Computed values

Q: What does evGW0 give for chalcopyrite NaPN<sub>2</sub> (space group I-42d)?
A: The theoretical VBM–CBM gap is 7.33 eV.

Q: What does r2SCAN give for Ca2MgCd2 (space group P4/mbm)?
A: The volume is 28.5 Å³/atom.

Q: What does r2SCAN+rVV10 give for KNa<sub>2</sub>Li<sub>2</sub>Bi<sub>4</sub> (space group P4/mmm)?
A: The formation energy per atom is -0.44 eV atom⁻¹.

Q: What does r2SCAN give for Sc<sub>2</sub>ZrO<sub>5</sub> (space group Cmcm) (remark: without LO-TO splitting)?
A: The highest-frequency Γ mode without LO–TO splitting is 736 cm-1.

Task: estimate the r2SCAN+rVV10 result for In<sub>3</sub>AsSe<sub>3</sub> (space group P3m1).
Answer: formation energy per atom -0.56 eV atom⁻¹

Task: estimate the r2SCAN+rVV10 result for beta2-Na2ThF6.
Answer: density 5.66 g/cm^3, energy relative to the most stable decomposition products -36 meV/atom and cohesive energy 5.43 eV atom⁻¹

Task: estimate the r2SCAN result for CdCN<sub>2</sub> (space group R-3m).
Answer: effective hole mass m<sub>h</sub>* along the direction of largest mass 1.14 m0, VB1–VB2 splitting at the VBM 2.65 eV, minimum vertical separation between the two lowest conduction bands near the CBM 3.39 eV and closest approach in energy of the top valence band to the next lower band around the VBM 0.00 eV

Task: estimate the HSE06 result for Li<sub>2</sub>GeWO<sub>6</sub> (space group R3).
Answer: theoretical lowest direct bandgap 4.87 eV and density 6.47 g/cm^3

Q: What does r2SCAN give for Li3VS4 (space group Pmn21)?
A: The formation energy per atom is -1.25 eV atom⁻¹.

Q: What does r2SCAN+rVV10 give for NaNbS<sub>3</sub> (space group R3c)?
A: The formation energy per atom is -1.08 eV atom⁻¹.

Task: estimate the HSE06 result for Ba2PbHfO6 (space group R-3).
Answer: volume 15.0 Å³/atom

Task: estimate the an independent-particle absorption spectrum (r2SCAN+rVV10, shifted to HSE06's gap) result for alpha-CsSnBr<sub>3</sub>.
Answer: maximum theoretical power conversion efficiency (PCE) of a solar absorber layer 100 nm thick 15.1 %, birefringence at a wavelength of 589 nm 0.000, optical constant n at 589 nm 2.70 and theoretical absorption onset relative to the band gap 0.04 eV

Q: What does r2SCAN+rVV10 with independent particles and HSE06's gap, at long wavelengths give for Sb<sub>2</sub>SiS<sub>2</sub>F<sub>6</sub> (space group C2)?
A: The static birefringence Δn (IPA) is 0.082 and the zero-frequency IPA refractive index n(0) is 1.97.

Task: estimate the r2SCAN, of the electrons alone, at long wavelengths result for LuOBr (space group P4/nmm).
Answer: index of refraction 1.962 and birefringence δ 0.192

Task: estimate the r2SCAN result for NaAlO<sub>2</sub> (space group I-42d).
Answer: density 2.81 g/cm^3, energy relative to the most stable decomposition products 12 meV/atom and cohesive energy 5.39 eV atom⁻¹
In the lab, NaAlO2 (Pna21) shows a density of 2.69 g/cm³.

Q: What does r2SCAN give for Zn<sub>4</sub>TeS<sub>3</sub> (space group I-42m) (spin-restricted)?
A: The density is 4.67 g/cm^3 and the cohesive energy is 2.96 eV atom⁻¹.